DFT results

Compound	Space group	Case	Functional	Result
orthorhombic ZrHfO₄(010) surface	Pmmn	3.6 Å film	HSE06@PBE	calculated lowest direct band-gap energy E_dir 5.597 eV
monoclinic CuNi	C2/m	-	MEAM (force field)	V/N 11.3 Å³ per atom
orthorhombic PbSiGe₂	Pmn2₁	Bi dopant on a Pb site, 25% Bi	optB86b-vdW	density of electronic states g(E) within roughly 0.4 eV on either side of the Fermi level 0.228 states/eV per atom
monoclinic Ni₂Co₆Si₃Ge	Pm	-	r2SCAN	calculated E_gap 0.00 eV
cubic GaLa₃(111) surface	Pm3̄m	8.6 Å film	PBE	E_vac − EF 2.99 eV
monoclinic PtHfS₂Te₂	Pm	-	optB88-vdW	density of electronic states g(E) within roughly 0.4 eV on either side of the Fermi level 0.199 states/eV per atom
hexagonal MoWS₄	P6̄m2	I dopant on a S site (next to 3 W), 1 in 16	rVV10	substitutional energy 2.30 eV
monoclinic Mo₃ZrTe₈	Pm	In dopant on a Mo site (site 2 of 3), 1 in 6	rVV10	substitutional energy 1.24 eV